mullite-type Bi₂Al₄O₉ (+2% [010] uniaxial strain, lateral dimensions fixed) was studied in DFT-PBE (remark: doubtful), where its hole effective mass mh* harmonically averaged over directions equals 2.324 m₀.
Ca₂Bi₂Se₅ (P3̄m1) (constrained to the Pb₂Bi₂Se₅ lattice) was studied in LDA (VWN), where its hole effective mass mh* harmonically averaged over directions equals 0.628 m₀.